Formula	Case	Functional	Remark	Transition level above valence band (0/-1) [eV]	Transition level below conduction band (0/-1) [eV]
zircon-type HfSiO<sub>4</sub>	substitutional Bi on the Si site (Bi<sub>Si</sub>)	r2SCAN with HSE06 band edges + a polaron self-interaction correction	spin-orbit coupling matters here, and is left out; may be too deep; a charge may not be stable; the host's gap may be too narrow; this method missed its lab check	3.01	4.23